First-principles data

The recoil ejection of Si from the surface of Cl-modified Si(100) (10.2 Cl atoms/nm² added to the clean p(2×2) buckled-dimer surface) (kick along the outward normal to the Si atom and not to its ligands, which has 1 Si-Si and 3 Si-Cl bonds to the surface or its ligands and lies 1.03 Å below the highest atom, 1.18 nm² cell at 0 K) was studied in r2SCAN molecular dynamics (remark: not checked against measurements), where its est. post-escape outward K.E. of SiCl3 (recoil energy 4.316 eV) equals 0.58 eV, its est. post-escape outward K.E. of SiCl3 (recoil energy 4.677 eV) equals 0.78 eV, its est. post-escape outward K.E. of SiCl3 (recoil energy 5.492 eV) equals 0.89 eV, its est. post-escape outward K.E. of SiCl3 (recoil energy 7.572 eV) equals 0.98 eV, its est. post-escape outward K.E. of SiCl3 (recoil energy 10.44 eV) equals 1.33 eV and its est. post-escape outward K.E. of SiCl3 (recoil energy 12.93 eV) equals 1.57 eV.
A Zn atom (neighbours O at 1.81, 1.89 and 2.01 Å; nearest metal Zn at 2.70 Å; 2.38 Å from the defect) at an O vacancy (charge +2; the missing O was bonded to 4 Zn; nearest metals Zn at 2.4 Å, Zn at 2.8 Å, Zn at 3.0 Å, Zn at 3.1 Å and Ga at 3.6 Å) in a-In–Ga–Zn–O with cation ratio In:Ga:Zn = 1:3:6 was studied in LAK ΔSCF on r2SCAN geometries (remark: not checked against measurements; a learned potential made the glass; includes a lasting rearrangement of the glass; without the cell's charged background, about 0.2 eV higher per unit of positive charge), where its Zn 2p core-level binding energy shift relative to the Zn average in the defect-free film equals 1.34 eV.
Within DFT-HSE06, a substitutional Pd impurity in C (space group Fd-3m) (spin state with total moment 1 μB for defect charge +1 and 2 μB for defect charge 0) (remark: the spin is unsure; such energies were too low in their lab check) is found to have a photon energy of vertical emission on electron capture at charge +1, if radiative of 2.83 eV, a vertical optical transition energy for electron ionization at q = 0 of 3.31 eV, a vertical transition energy for radiative hole capture, initial charge state 0 of 1.99 eV and a vertical photoionization energy for hole emission from charge state +1 of 2.47 eV.
A Zn atom (bonded to 4 O; 3.29 Å from the defect) at interstitial H (charge -1; as a hydroxyl; nearest metals Zn at 2.5 Å, Zn at 2.5 Å, Zn at 2.5 Å, Zn at 2.8 Å and Ga at 3.2 Å) in a-In–Ga–Zn–O with cation ratio In:Ga:Zn = 1:1:4 was studied in DFT-r2SCAN (remark: such values missed their lab check; a learned potential made the glass; it may ionize in a larger cell; metals trap two of the electrons, and in HSE06 such forms are almost never as stable as charge +1), where its ⁶⁷Zn quadrupolar coupling constant C_Q equals 18.5 MHz and its electric-field-gradient (EFG) asymmetry η equals 0.55.
An O atom (bonded to 1 In and 2 Ga at 1.79 to 2.16 Å) in a-In-Ga-O (cation ratio In:Ga = 1:5) (sample 4, generated by quenching, no defect introduced) was studied in r2SCAN with semicore states (remark: such values missed their lab check; a learned potential made the glass), where its ¹⁷O quadrupole coupling constant (C_Q) equals 5.12 MHz.
Within PBEsol (partly with r2SCAN force constants) + T-matrix and Boltzmann transport, Mg at an interstitial site in GaSb-I (q = +2, n_def = 1 × 10²⁰ cm⁻³, no scattering by free carriers) (remark: the same calculation in r2SCAN missed its lab check on dopants that give free carriers; the defect's scattering is probably a little low; the host's gap nearly or wholly closes in this functional) is found to have a lattice thermal conductivity κL at 300 K with the defect modeled as a massless force-constant perturbation of 23.8 W/mK.
Within ωB97X-D3(BJ), gaseous IrH(Me-amd)(SiHCl2)(CO) (Me-amd: N,N'-dimethylacetamidinate) is found to have an electric dipole moment of 4.34 D.
gaseous ZrMe3 (name: trimethylzirconium) was studied in binary-encounter-Bethe (BEB) theory on G0W0 levels//ωB97X-D3(BJ) (remark: not checked against measurements), where its maximum total EI cross section equals 16.5 Å² and its electron energy at which the ionization cross section peaks equals 65 eV.
Within PBE0-D3(BJ)/SMD//B3LYP-D4, the oxidation of the Ge–Sn bond in the GeSn cluster model GeH2(OH)-SnH3 by H2O2 in aqueous solution (3 additional explicit water molecules, 1 M etchant, single-step oxidation, alternative to the lowest pathway found) (remark: this method missed its lab check) is found to have a Gibbs energy of activation at 25 °C taken as the largest increase from the reactants or any preceding minimum of 131.8 kJ mol⁻¹.
Within DFT-r2SCAN, the As-S pair (As_Ga–S_As) in zincblende GaAs (charge +1, C3v symmetry, atom: the defect's S, with 3 Ga as neighbours) is found to have a largest eigenvalue of the on-site force-constant matrix (all other atoms held fixed) of 9.98 eV/Å², an on-site force constant along the intermediate principal axis (all other atoms fixed) of 9.97 eV/Å² and a smallest eigenvalue of the on-site force-constant matrix with all other atoms held fixed of 3.27 eV/Å².
the oxidation of the Si–Ge bond in the SiGe cluster model SiH2(GeH3)-GeH3 by HOCl in aqueous solution (one-step oxidation pathway at c_etchant = 1 M, model with 3 additional explicit H₂O) was studied in LC-ωPBE-D3(BJ)/SMD//B3LYP-D4 (remark: this method missed its lab check), where its Gibbs free energy of association of the separated reactants into the reactant complex at 25 °C equals 24.5 kJ mol⁻¹, its Gibbs energy of the transition state relative to the separated reactants (Si-O forms, Ge-O forms, Si-Ge breaks, O-Cl breaks and H transfer, 25 °C) equals 122.9 kJ/mol and its Gibbs free energy of the product complex relative to the separated reactants at 25 °C equals -343.7 kJ mol⁻¹.
Within DFT-r2SCAN, an O atom (bonded to 2 Ga and 1 Zn; 3.11 Å from the defect) at interstitial H (charge -1; as H on metal; nearest metals Zn at 1.6 Å, Zn at 1.7 Å, Zn at 2.5 Å, Zn at 3.0 Å and Ga at 3.0 Å) in a-Ga-Zn-O (cation ratio Ga:Zn = 1:5) (remark: not checked against measurements; a learned potential made the glass; usually not the lowest form at this charge; includes a lasting rearrangement of the glass; without the cell's charged background, about 0.2 eV higher per unit of positive charge; with the core hole its sign may differ) is found to have an initial-state O 1s binding energy relative to the average for oxygen in the defect-free film of -0.22 eV and an initial-state oxygen 1s core-electron binding energy minus that of the same atom without the defect of -0.04 eV.
Within HSE06 on r2SCAN geometries, Si (Fd-3m) with Mg on 3.12% of the Si sites (1.5×10²¹ cm⁻³) (periodic array of neutral dopants, at the undoped r2SCAN lattice, no spin-orbit coupling) (remark: not checked against measurements; its carriers are neither clearly free nor bound; the valence band edge is ill-defined) is found to have a doping-induced energy shift of the lowest VBM sublevel, minority spin of -0.542 eV, a VBM spectral weight in the lowest of its split levels (minority spin) of 44 %, an energy shift on doping of the second-lowest component of the split valence band maximum in the minority-spin channel of 0.897 eV and a 2nd-lowest Ev sublevel spectral weight (minority spin) of 51 %.
S penetration into stepped Ir(211) (S at 1.4 at./nm², from its strongest binding site on the surface to its strongest within 2.15 Å below it) was studied in BEEF-vdW + harmonic transition-state theory on rescaled rev-vdW-DF2 geometries and vibrations (remark: not checked against measurements; the saddle leads to a state with a displaced host atom), where its log10 k (k in s⁻¹) at 200 °C equals -30.9, its log10 k (k in s⁻¹) at 300 °C equals -23.3 and its log10 k (k in s⁻¹) at 400 °C equals -17.9.
Within r2SCAN+rVV10 on rescaled r2SCAN geometries, F trapped at a vacancy of B in TaB2 (space group P6/mmm) (remark: not checked against measurements; the real crystal is probably full of vacancies, unlike this ideal one) is found to have a base-10 logarithm of the number of vacancies per host atom needed to bind half of the fluorine atoms at 100 °C of -25.4, a base-10 logarithm of the number of vacancies per host atom needed to bind half of the fluorine atoms at 400 °C of -14.4 and a base-10 logarithm of the number of vacancies per host atom needed to bind half of the fluorine atoms at 800 °C of -9.3.
Within PBEsol ΔSCF on r2SCAN+rVV10 geometries, an N atom (in C2H7NOSb; bonded to 2 C and Sb; accepting an H bond from O) of the adsorbed product of the step O-Sb(NMe2)2* + H2O → O-Sb(NMe2)(OH)* + HNMe2 (earlier: Sb(NMe2)3 binds at O-H and loses NMe2 as HNMe2) on α-cristobalite SiO2(101) slab with single (Q3) silanols at a coverage of 4.9 nm⁻² (0.61 nm⁻² coverage) (remark: its lab check passed, but had no case like this; the product may have lower forms; less sure, as electrons probably drifted into a level that the hole pulls down) is found to have a N 1s binding energy (referenced to the vacuum level of the adsorbate-free surface, calibrated to one measured line) of 404.78 eV.